Calculations on a free-standing (111) film of 5 cation layers cut from polar orthorhombic (Pca21) HfO2 (polar axis c, with 4 × (O added as a peroxide) on each face per 45 Å² cell) with r²SCAN+rVV10 (remark: not checked against measurements; the relaxation didn't fully converge; without spin, though a triplet is lower in r2SCAN+rVV10) yield a polar displacement in the film's middle as a share of the bulk's (along the bulk's direction) of 107 %, a polar displacement of the cations relative to the anions in the film's middle (in-plane magnitude) of 0.233 Å and a polar displacement of the cations relative to the anions in the film's middle (toward the positive face) of 0.204 Å.

With r²SCAN+rVV10, we obtain for an unsupported (101) nanosheet comprising 8 cationic layers of orthorhombic Pca21-ZrO₂ (polar axis ∥ c, 3 O removed and 3 NH put in instead at each surface of a 37 Å² cell) (remark: not checked against measurements; it may have no barrier to the lower form; only metastable) a polar displacement in the film's middle as a share of the bulk's (along the bulk's direction) of 40 %, a polar displacement of the cations relative to the anions in the film's middle (in-plane magnitude) of 0.121 Å and a polar displacement of the cations relative to the anions in the film's middle (toward the positive face) of 0.049 Å.